Calculated properties

Compound	Space group	System	Method	Result
hexagonal C2NbTa	P-6m2, No. 187	neutral Ta self-interstitial, 32-atom cell	DFT (LDA)	density of states within about 0.4 eV of the Fermi energy 0.384 states/eV per atom
rhombohedral FLaO(11-20) surface	-	6.0 Å film	DFT (PBEsol)	average distance from each atom to its closest neighbor 2.381 Å; slab thickness between the outermost nuclei 4.064 Å; shortest nearest-neighbor distance 2.293 Å